Relaxed structures from a DFT study of HI adsorbed on Co/Si-terminated CoSi(100) precovered with 6.0 I per nm²

They can include metastable forms and reference structures, such as a clean host or a free molecule. Learned potentials proposed many of the starting structures, and made any amorphous part.

A slab (Co48HI8Si48), relaxed in rev-vdW-DF2 with the first 48 atoms held:
105
Lattice="12.4992 0 0 -3.1248 9.3744 0 0 0 25" pbc="T T F"
Co 0 2.219 6
Co 6.25 2.219 6
Co 3.125 5.344 6
Co 9.374 5.344 6
Co 0 8.469 6
Co 6.25 8.469 6
Si 0.983 0 6.055
Si 7.232 0 6.055
Si 4.107 3.125 6.055
Si 10.357 3.125 6.055
Si 0.983 6.25 6.055
Si 7.232 6.25 6.055
Si 4.687 0.58 6.874
Si 10.937 0.58 6.874
Co 2.468 1.562 6.929
Co 8.718 1.562 6.929
Si 1.562 3.704 6.874
Si 7.812 3.704 6.874
Co -0.657 4.687 6.929
Co 5.593 4.687 6.929
Si -1.562 6.829 6.874
Si 4.687 6.829 6.874
Co 2.468 7.812 6.929
Co 8.718 7.812 6.929
Co 4.687 2.468 8.21
Co 10.937 2.468 8.21
Co 1.562 5.593 8.21
Co 7.812 5.593 8.21
Co -1.562 8.718 8.21
Co 4.687 8.718 8.21
Si 0.58 1.562 8.264
Si 6.829 1.562 8.264
Si 3.704 4.687 8.264
Si 9.954 4.687 8.264
Si 0.58 7.812 8.264
Si 6.829 7.812 8.264
Co 5.344 0 9.139
Co 11.594 0 9.139
Si 3.125 0.983 9.084
Si 9.374 0.983 9.084
Co 2.219 3.125 9.139
Co 8.469 3.125 9.139
Si 0 4.107 9.084
Si 6.25 4.107 9.084
Co -0.906 6.25 9.139
Co 5.344 6.25 9.139
Si 3.125 7.232 9.084
Si 9.374 7.232 9.084
Co 0.02 2.211 10.417
Co 6.244 2.196 10.447
Co 9.391 5.343 10.402
Co 3.144 5.35 10.43
Co 0.021 8.479 10.429
Co 6.257 8.463 10.418
Si 4.113 3.119 10.502
Si 10.367 3.114 10.468
Si 0.993 6.261 10.479
Si 7.239 6.251 10.475
Si -2.141 9.368 10.47
Si 4.11 9.359 10.494
Si 10.947 0.549 11.319
Si 4.692 0.584 11.347
Co 8.756 1.532 11.316
Co 2.486 1.553 11.324
Si 1.562 3.679 11.32
Si 7.831 3.687 11.292
Co -0.65 4.662 11.301
Co 5.619 4.654 11.339
Si -1.557 6.791 11.307
Si 4.716 6.808 11.314
Co 8.713 7.807 11.326
Co 2.461 7.826 11.401
Co 10.974 2.466 12.578
Co 1.582 5.584 12.569
Co 7.878 5.628 12.572
Co -1.572 8.684 12.567
Co 4.714 8.713 12.616
Si 6.882 1.482 12.749
Co 4.726 2.489 12.723
Si 0.559 1.5 12.785
Si 9.957 4.634 12.774
Si 3.684 4.662 12.773
Si 0.563 7.751 12.817
Si 6.828 7.765 12.835
Si 3.058 0.832 13.434
Co 8.465 3.022 13.43
Si 9.458 0.907 13.525
Co 2.191 2.984 13.51
Si 0.057 4.042 13.512
Si 6.434 4.088 13.499
Co -0.908 6.111 13.46
Co 5.354 6.115 13.47
Si 3.249 7.11 13.52
Si 9.446 7.138 13.52
Co 8.464 9.247 13.544
Co 5.26 0.006 13.625
I 4.961 2.034 15.322
I 8.72 2.232 15.848
I -1.799 6.203 15.837
I 2.273 7.76 15.815
I 1.293 3.419 15.873
I 5.73 5.712 15.945
I 11.766 0.029 16.027
H 1.539 0.063 17.234
I 2.741 0.218 18.371

A slab (Co48HI8Si48), relaxed in rev-vdW-DF2 with the first 48 atoms held:
105
Lattice="12.4992 0 0 -3.1248 9.3744 0 0 0 25" pbc="T T F"
Co 0 2.219 6
Co 6.25 2.219 6
Co 3.125 5.344 6
Co 9.374 5.344 6
Co 0 8.469 6
Co 6.25 8.469 6
Si 0.983 0 6.055
Si 7.232 0 6.055
Si 4.107 3.125 6.055
Si 10.357 3.125 6.055
Si 0.983 6.25 6.055
Si 7.232 6.25 6.055
Si 4.687 0.58 6.874
Si 10.937 0.58 6.874
Co 2.468 1.562 6.929
Co 8.718 1.562 6.929
Si 1.562 3.704 6.874
Si 7.812 3.704 6.874
Co -0.657 4.687 6.929
Co 5.593 4.687 6.929
Si -1.562 6.829 6.874
Si 4.687 6.829 6.874
Co 2.468 7.812 6.929
Co 8.718 7.812 6.929
Co 4.687 2.468 8.21
Co 10.937 2.468 8.21
Co 1.562 5.593 8.21
Co 7.812 5.593 8.21
Co -1.562 8.718 8.21
Co 4.687 8.718 8.21
Si 0.58 1.562 8.264
Si 6.829 1.562 8.264
Si 3.704 4.687 8.264
Si 9.954 4.687 8.264
Si 0.58 7.812 8.264
Si 6.829 7.812 8.264
Co 5.344 0 9.139
Co 11.594 0 9.139
Si 3.125 0.983 9.084
Si 9.374 0.983 9.084
Co 2.219 3.125 9.139
Co 8.469 3.125 9.139
Si 0 4.107 9.084
Si 6.25 4.107 9.084
Co -0.906 6.25 9.139
Co 5.344 6.25 9.139
Si 3.125 7.232 9.084
Si 9.374 7.232 9.084
Co 0.023 2.232 10.431
Co 6.255 2.213 10.414
Co 9.391 5.338 10.417
Co 0.02 8.472 10.43
Co 6.269 8.463 10.404
Si 0.994 0.012 10.479
Si 4.109 3.117 10.501
Si 10.36 3.123 10.466
Co 3.123 5.325 10.453
Si 0.987 6.242 10.503
Si 7.244 6.24 10.471
Si 4.115 9.369 10.466
Si 10.941 0.545 11.304
Si 4.713 0.558 11.309
Co 8.712 1.544 11.305
Si 7.815 3.672 11.315
Co -0.636 4.68 11.325
Co 5.618 4.677 11.326
Si -1.566 6.803 11.324
Si 4.715 6.808 11.298
Co 2.49 7.779 11.34
Co 8.724 7.793 11.307
Co 2.466 1.579 11.398
Si 1.57 3.709 11.351
Co 10.928 2.439 12.56
Co 4.712 2.459 12.625
Co 7.846 5.585 12.581
Co -1.543 8.712 12.573
Co 4.754 8.732 12.563
Co 1.6 5.603 12.728
Si 0.567 1.513 12.81
Si 6.822 1.499 12.796
Si 3.769 4.608 12.791
Si 9.933 4.617 12.785
Si 0.554 7.775 12.783
Si 6.847 7.759 12.782
Si -0.068 3.967 13.446
Si 3.238 0.852 13.509
Si 9.45 0.895 13.51
Co 8.463 2.977 13.481
Si 6.329 4.017 13.529
Co -0.942 6.107 13.508
Co 5.368 6.134 13.511
Si 3.292 7.186 13.47
Si 9.43 7.176 13.526
Co 2.233 9.225 13.484
Co 8.466 9.249 13.462
Co 2.126 3.139 13.645
I 1.922 5.189 15.365
I 2.289 1.532 15.806
I 10.855 0.317 15.851
I 7.664 3.159 15.873
I -1.889 6.434 15.884
I 5.627 6.466 15.976
I 2.474 8.949 15.96
H 4.529 4.862 17.615
I 3.762 4.071 18.857

A slab (Co48HI8Si48), relaxed in rev-vdW-DF2 with the first 48 atoms held:
105
Lattice="12.4992 0 0 -3.1248 9.3744 0 0 0 25" pbc="T T F"
Co 0 2.219 6
Co 6.25 2.219 6
Co 3.125 5.344 6
Co 9.374 5.344 6
Co 0 8.469 6
Co 6.25 8.469 6
Si 0.983 0 6.055
Si 7.232 0 6.055
Si 4.107 3.125 6.055
Si 10.357 3.125 6.055
Si 0.983 6.25 6.055
Si 7.232 6.25 6.055
Si 4.687 0.58 6.874
Si 10.937 0.58 6.874
Co 2.468 1.562 6.929
Co 8.718 1.562 6.929
Si 1.562 3.704 6.874
Si 7.812 3.704 6.874
Co -0.657 4.687 6.929
Co 5.593 4.687 6.929
Si -1.562 6.829 6.874
Si 4.687 6.829 6.874
Co 2.468 7.812 6.929
Co 8.718 7.812 6.929
Co 4.687 2.468 8.21
Co 10.937 2.468 8.21
Co 1.562 5.593 8.21
Co 7.812 5.593 8.21
Co -1.562 8.718 8.21
Co 4.687 8.718 8.21
Si 0.58 1.562 8.264
Si 6.829 1.562 8.264
Si 3.704 4.687 8.264
Si 9.954 4.687 8.264
Si 0.58 7.812 8.264
Si 6.829 7.812 8.264
Co 5.344 0 9.139
Co 11.594 0 9.139
Si 3.125 0.983 9.084
Si 9.374 0.983 9.084
Co 2.219 3.125 9.139
Co 8.469 3.125 9.139
Si 0 4.107 9.084
Si 6.25 4.107 9.084
Co -0.906 6.25 9.139
Co 5.344 6.25 9.139
Si 3.125 7.232 9.084
Si 9.374 7.232 9.084
Co 0.017 2.212 10.416
Co 3.146 5.348 10.431
Co 9.393 5.338 10.404
Co 0.023 8.481 10.431
Co 6.256 8.463 10.415
Co 6.246 2.199 10.453
Si 4.112 3.117 10.505
Si 10.369 3.115 10.467
Si 7.239 6.245 10.466
Si 0.995 6.264 10.479
Si -2.138 9.373 10.467
Si 4.109 9.364 10.5
Si 10.942 0.548 11.313
Co 2.488 1.556 11.327
Co 8.743 1.552 11.323
Si 1.561 3.682 11.319
Si 7.838 3.683 11.297
Co -0.651 4.669 11.301
Co 5.615 4.655 11.342
Si -1.558 6.795 11.305
Si 4.713 6.807 11.312
Co 8.713 7.795 11.307
Si 4.692 0.584 11.353
Co 2.467 7.83 11.402
Co 10.97 2.46 12.578
Co 1.583 5.591 12.573
Co 7.876 5.605 12.562
Co -1.57 8.687 12.564
Co 4.714 8.709 12.627
Co 4.728 2.481 12.727
Si 0.559 1.492 12.787
Si 6.893 1.481 12.782
Si 9.969 4.631 12.773
Si 3.68 4.651 12.79
Si 6.824 7.748 12.799
Si 0.564 7.762 12.812
Si 3.056 0.851 13.452
Si 9.458 0.889 13.519
Co 2.173 2.992 13.506
Co 8.493 3.005 13.515
Si 0.056 4.045 13.498
Si 6.417 4.061 13.473
Co -0.91 6.114 13.466
Co 5.361 6.101 13.488
Si 3.241 7.106 13.516
Si 9.444 7.143 13.511
Co 8.462 9.23 13.484
Co 5.25 0.015 13.648
I 5.083 2.055 15.369
I -1.69 6.495 15.842
I 2.259 7.772 15.81
I 10.871 0.044 15.894
I 1.328 3.366 15.914
I 8.708 3.28 15.973
I 5.61 5.838 15.964
H 1.96 1.253 17.347
I 2.628 0.243 18.47

A slab (Co48HI8Si48), relaxed in rev-vdW-DF2 with the first 48 atoms held:
105
Lattice="12.4992 0 0 -3.1248 9.3744 0 0 0 25" pbc="T T F"
Co 0 2.219 6
Co 6.25 2.219 6
Co 3.125 5.344 6
Co 9.374 5.344 6
Co 0 8.469 6
Co 6.25 8.469 6
Si 0.983 0 6.055
Si 7.232 0 6.055
Si 4.107 3.125 6.055
Si 10.357 3.125 6.055
Si 0.983 6.25 6.055
Si 7.232 6.25 6.055
Si 4.687 0.58 6.874
Si 10.937 0.58 6.874
Co 2.468 1.562 6.929
Co 8.718 1.562 6.929
Si 1.562 3.704 6.874
Si 7.812 3.704 6.874
Co -0.657 4.687 6.929
Co 5.593 4.687 6.929
Si -1.562 6.829 6.874
Si 4.687 6.829 6.874
Co 2.468 7.812 6.929
Co 8.718 7.812 6.929
Co 4.687 2.468 8.21
Co 10.937 2.468 8.21
Co 1.562 5.593 8.21
Co 7.812 5.593 8.21
Co -1.562 8.718 8.21
Co 4.687 8.718 8.21
Si 0.58 1.562 8.264
Si 6.829 1.562 8.264
Si 3.704 4.687 8.264
Si 9.954 4.687 8.264
Si 0.58 7.812 8.264
Si 6.829 7.812 8.264
Co 5.344 0 9.139
Co 11.594 0 9.139
Si 3.125 0.983 9.084
Si 9.374 0.983 9.084
Co 2.219 3.125 9.139
Co 8.469 3.125 9.139
Si 0 4.107 9.084
Si 6.25 4.107 9.084
Co -0.906 6.25 9.139
Co 5.344 6.25 9.139
Si 3.125 7.232 9.084
Si 9.374 7.232 9.084
Co 0.017 2.214 10.416
Co 3.146 5.348 10.432
Co 9.392 5.338 10.405
Co 0.024 8.48 10.43
Co 6.255 8.463 10.416
Co 6.247 2.2 10.453
Si 4.111 3.118 10.505
Si 10.369 3.115 10.469
Si 7.239 6.245 10.466
Si 0.994 6.262 10.479
Si -2.139 9.372 10.465
Si 4.11 9.365 10.5
Si 10.94 0.55 11.312
Co 2.489 1.555 11.324
Co 8.743 1.553 11.325
Si 1.56 3.68 11.322
Si 7.838 3.684 11.296
Co -0.65 4.668 11.305
Co 5.612 4.658 11.342
Si -1.558 6.794 11.304
Si 4.714 6.808 11.314
Co 8.713 7.795 11.304
Si 4.693 0.584 11.35
Co 2.467 7.828 11.4
Co 10.971 2.463 12.581
Co 1.58 5.587 12.573
Co 7.877 5.607 12.563
Co -1.57 8.687 12.561
Co 4.715 8.708 12.629
Co 4.726 2.479 12.727
Si 0.56 1.496 12.778
Si 6.891 1.48 12.783
Si 9.969 4.632 12.777
Si 3.679 4.652 12.792
Si 6.825 7.748 12.8
Si 0.563 7.759 12.807
Si 3.059 0.844 13.445
Si 9.46 0.891 13.525
Co 2.182 2.983 13.508
Co 8.49 3.006 13.516
Si 0.056 4.05 13.524
Si 6.412 4.062 13.461
Co -0.914 6.119 13.464
Co 5.359 6.101 13.501
Si 3.237 7.106 13.511
Si 9.445 7.146 13.511
Co 8.468 9.231 13.473
Co 5.251 0.01 13.646
I 5.065 2.05 15.379
I -1.694 6.511 15.849
I 2.211 7.757 15.796
I 10.86 0.074 15.87
I 1.247 3.314 15.885
I 8.676 3.292 15.973
I 5.609 5.908 15.993
H 5.08 8.07 17.639
I 4.795 9.179 18.821
